## orthorhombic KBF2(OH)2 (space group Fdd2)
r2SCAN+rVV10 results
density: 2.29 g/cm³
energy above competing phases: 29 meV/atom
cohesive energy: 4.68 eV/atom

## orthorhombic YCoB4 (space group Cmmm)
DFT (r2SCAN) results
density: 5.58 g/cm³

## Ca3La2Os (space group P4/mmm)
DFT (r2SCAN) results
density: 4.56 g/cm³
cohesive energy: 3.70 eV/atom
states at Fermi level: 0.95 per eV per atom

## tetragonal Ta2MnFe5B2 (space group P4/mbm)
DFT-PBE results
density: 10.93 g/cm³
energy above competing phases: -2 meV/atom
cohesive energy: 6.11 eV/atom
states at Fermi level: 0.67 per eV per atom